{"formula": "gaseous LaH(iPr)2", "case": "name: hydridodiisopropyllanthanum", "xc": "ωB97M-V//ωB97X-D3(BJ)", "La 6s character of the excess-electron orbital in the rearranged anion [%]": 36, "La 5d character of the excess-electron orbital in the rearranged anion [%]": 29, "residual weight of the rearranged anion's excess-electron orbital after projection onto the occupied free-atom shells [%]": 28, "√⟨r²⟩ for the orbital holding the added electron in the rearranged anion [Å]": 3.0}